DFT results

Hf5Ge3 (space group #193), anion: Ge | r2SCAN | ΔE_hydrolysis (to GeH4): -1.86 eV per H₂O
wurtzite CdSe (space group #186) | HSE06 | theoretical Eg^dir: 1.58 eV | theoretical E_gap with SO coupling: 1.45 eV; vs experiment: band gap = 1.74 eV (α, 298 K), band gap = 1.7 eV (300 K)
NdAsO4 (space group #14), (001) face | r2SCAN | surface energy: 0.71 J/m2
pyrite-type GeN2 (space group #205) | HSE06 | theoretical Eg: 3.93 eV
Zn5In2S8 (space group I-4m2) | r2SCAN | mean atomic volume: 21.6 Å³/atom
ordered Cu2Mg0.125Zn0.875GeS4 (space group #111), (111) face | r2SCAN (remark: may be polar) | surface energy: 0.59 J/m2
ordered Ge0.25Si0.75O2 (space group #154), Ca(i) | r²SCAN, against HSE06's band edges | donor depth below Ec: 2.83 eV | acceptor transition level relative to the valence band maximum: 5.44 eV | distance of the deepest charge transition level from the closer band edge: 2.83 eV
betaII-Li3VO4 | r2SCAN | net spin moment: 0.00 μ_B/atom